Simulation summary

crystal & case & method & remark & principal component of A(¹⁷⁷Hf) with the smallest absolute value [MHz] & intermediate-magnitude principal value of the ¹⁷⁷Hf hyperfine tensor [MHz] & ¹⁷⁷Hf A-tensor eigenvalue of largest magnitude [MHz] \\
\hline
monoclinic HfO$_{2}$ & substitutional Mg on the Hf site next to substitutional W on the Hf site, charge +1, spin 1/2, about C1 symmetry, nucleus: Hf with 7 O at 2.03 to 2.21 Å, 2.17 Å from the atom with the most spin & HSE06 & this charge is never the stable one; the isotropic part lacks core polarization & -17.5 & -18.2 & -20.5 \\